* monoclinic BiSbTe3 (P2/m), Ca-for-Sb substitution, ordered alloy, elemental reference states for all atomic chemical potentials: r²SCAN+rVV10 with HSE06 band edges (remark: an unsure finite-size correction; not checked against measurements) formation energy with the Fermi level at midgap -3.26 eV, most stable charge state with the Fermi level at midgap -1 e
* zinc-blende CdTe (F-43m), Na interstitial defect, atoms exchanged with reservoirs of the pure elements: rev-vdW-DF2 with HSE06 band edges (remark: a lower state may be missing; not checked against measurements) formation energy with the Fermi level at midgap -0.85 eV, most stable charge state with the Fermi level at midgap 1 e
* cubic magnesium zinc selenide (MgZn3Se4) (P-43m), Sn-for-Mg substitution, ordered alloy, elemental reference states for all atomic chemical potentials: rev-vdW-DF2 with HSE06 band edges (remark: not checked against measurements) formation energy with the Fermi level at midgap 2.74 eV, most stable charge state with the Fermi level at midgap 1 e
* rhombohedral AlLaO3 (R-3c), P interstitial defect, atoms exchanged with reservoirs of the pure elements: HSE (remark: a lower state may be missing; not checked against measurements) formation energy with the Fermi level at midgap 6.45 eV, most stable charge state with the Fermi level at midgap 3 e, defect formation energy at the valence band maximum (q = +3) -1.77 eV, defect formation energy at the valence band maximum (q = +1) 4.42 eV, defect formation energy at the valence band maximum (q = -1) 11.90 eV
* cubic indium aluminum phosphide (InAl3P4) (P-43m), Cu interstitial defect, ordered alloy, elemental reference states for all atomic chemical potentials: r²SCAN with HSE06 band edges (remark: a lower state may be missing; not checked against measurements) formation energy with the Fermi level at midgap 1.01 eV, most stable charge state with the Fermi level at midgap 1 e
* 3C-GaP, Ag interstitial defect, atoms exchanged with reservoirs of the pure elements: rev-vdW-DF2 with HSE06 band edges (remark: a lower state may be missing; not checked against measurements) formation energy with the Fermi level at midgap 2.75 eV, most stable charge state with the Fermi level at midgap 1 e
* cubic dysprosium oxide (Dy2O3) (Ia-3), Zn interstitial defect, atoms exchanged with reservoirs of the pure elements: r²SCAN with HSE06 band edges (remark: a lower state may be missing; the guest's 4f shell is frozen; not checked against measurements) formation energy with the Fermi level at midgap 1.53 eV
* GaAl7N8 (Cm), interstitial Pt, an ordered alloy, with the pure elements as reservoirs: HSE (remark: a lower state may be missing; not converged with the cell's size; a hybrid suits this metal reservoir poorly; not checked against measurements) formation energy with the Fermi level at midgap 7.34 eV, most stable charge state with the Fermi level at midgap 0.00 e, defect formation energy at the valence band maximum (q = 0) 7.34 eV
* cubic gallium aluminum phosphide (GaAl3P4) (P-43m), Hf-for-Al substitution, ordered alloy, elemental reference states for all atomic chemical potentials: rev-vdW-DF2 with HSE06 band edges (remark: not checked against measurements) formation energy with the Fermi level at midgap 0.98 eV, most stable charge state with the Fermi level at midgap 1 e
* tetragonal TiPbO3, Pd-for-Pb substitution, atoms exchanged with reservoirs of the pure elements: rev-vdW-DF2 with HSE06 band edges (remark: not checked against measurements) formation energy with the Fermi level at midgap 2.57 eV, most stable charge state with the Fermi level at midgap 0.00 e
* tetragonal magnesium zinc selenide (MgZnSe2) (P-4m2), Cd-for-Zn substitution, ordered alloy, elemental reference states for all atomic chemical potentials: r²SCAN+rVV10 with HSE06 band edges (remark: not checked against measurements) formation energy with the Fermi level at midgap 0.17 eV, most stable charge state with the Fermi level at midgap 0.00 e
* triclinic Ge4SeS3 (P-1), Gd-for-Ge substitution, chemically ordered alloy, 2i position bonded to 3 sulfur atoms at 2.44 Å on average, referenced to the pure elemental phases: HSE (remark: the guest's 4f shell is frozen; not checked against measurements) formation energy with the Fermi level at midgap -3.94 eV, most stable charge state with the Fermi level at midgap 1 e, defect formation energy at the valence band maximum (q = +1) -4.75 eV
* Ge4Se3S (P-1), Bi on S's site, an ordered alloy, with the pure elements as reservoirs: HSE (remark: not checked against measurements) formation energy with the Fermi level at midgap 1.78 eV, most stable charge state with the Fermi level at midgap -1 e, defect formation energy at the valence band maximum (q = +1) 1.84 eV, defect formation energy at the valence band maximum (q = 0) 2.04 eV, defect formation energy at the valence band maximum (q = -1) 2.52 eV
* orthorhombic Sb2Se3, Cl-for-Se substitution, Wyckoff 4c, CN = 3 (Sb), d_avg = 2.76 Å, μi = μi(elemental phase): r²SCAN+rVV10 with HSE06 band edges (remark: a lower state may be missing; not checked against measurements) formation energy with the Fermi level at midgap -0.89 eV, most stable charge state with the Fermi level at midgap 1 e
* orthorhombic magnesium zinc oxide (MgZnO2) (Pmc21), Ir-for-Zn substitution, ordered alloy, elemental reference states for all atomic chemical potentials: r²SCAN with HSE06 band edges (remark: not checked against measurements) formation energy with the Fermi level at midgap 4.83 eV, most stable charge state with the Fermi level at midgap 1 e
* tetragonal indium aluminum phosphide (InAlP2) (P-4m2), vanadium-for-In substitution, atoms exchanged with reservoirs of the pure elements: rev-vdW-DF2 with HSE06 band edges (remark: not checked against measurements) formation energy with the Fermi level at midgap 0.65 eV, most stable charge state with the Fermi level at midgap 0.00 e